crystal; symmetry; case; method; remark; result
ordered Al0.5In1.5Ge2O7; R-3m; -; MACE-MPA-0 (machine-learned potential); doubtful: the cell and its end members may not have kept one structure; energy relative to the composition-weighted average of In2Ge2O7 and Al2Ge2O7 in their Fd-3m forms -0.173 meV/atom
Nb5Bi; Cmmm; (100) surface, 9.2 Å film; AM05; -; work function 4.0 eV
LiScF4(001) surface; I4_1/a; 10.0 Å film; r2SCAN+rVV10; -; calculated bandgap energy 6.7 eV
ordered Cd0.4Hg0.6Se0.4Te0.1S0.5; Pm; -; r²SCAN; -; calculated bandgap energy 0.0 eV
Fe3As; Pm-3m; (111) surface, 8.3 Å film; MS-B86bl; -; work function 4.3 eV
Mn2Co3Ge; Cmmm; -; vdW-DF2; -; calculated bandgap energy 0.0 eV
SrZn11; I4_1/amd; Au dopant on a Zn site (site 1 of 3), 1 in 22; N12; -; density of electronic states g(E) within roughly 0.4 eV on either side of the Fermi level 0.214 states/eV per atom
LiBr; -; (11-20) thin film, about 8 Å thick, with F for the outermost Br; HSE; -; calculated minimum direct band gap 5.929 eV